Computed values

| Crystal | Symmetry | System | Method | Remark | E_surf [J m⁻²] |
|---|---|---|---|---|---|
| KNaGa2Sb8 | Pmn21 | (013) surface | r2SCAN+rVV10 | may be polar | 0.57 |